{"compound": "ordered Ge0.5Sn0.5O2", "space_group": "P2_1/c", "system": "+0.8% (001) biaxial strain", "method": "PBEsol", "calculated energy gap [eV]": 0.39}
{"compound": "Sc3YIn2N6", "space_group": "C2/m", "method": "LDA", "average of the 6 shortest interatomic distances from the Y site [Å]": 2.294}
{"compound": "Ni2InSn", "space_group": "Fm-3m", "system": "+2% biaxial strain in the (001) plane", "method": "vdW-DF-cx", "average volume per atom [Å^3/atom]": 15.5}
{"compound": "NbNiSi2", "space_group": "I-4m2", "method": "PBE", "average volume per atom [Å^3/atom]": 13.6}